Computed values

compound; case; method; remark; core-level Ge 2p binding-energy shift (relative to the same atom without the defect) [eV]; initial-state part of the Ge 2p shift (relative to the same atom without the defect) [eV]; final-state (screening) part of the Ge 2p shift (relative to the same atom without the defect) [eV]
heteroepitaxial Si₀.₅Ge₀.₅ on Si(001) constrained to the substrate's in-plane lattice constant; "Ge atom (bonded to 4 Si at 2.38 to 2.40 Å; 3.9 Å from the defect's centre; 0.7 Å into the Si0.5Ge0.5 from the interface) at a Si vacancy (charge 0; 2.0 Å into the Si from the interface) in a stack"; PBEsol ΔSCF on HSE06 geometries; "atoms' shifts narrowly missed their lab check; one small model of the interface"; -0.12; -0.06; -0.06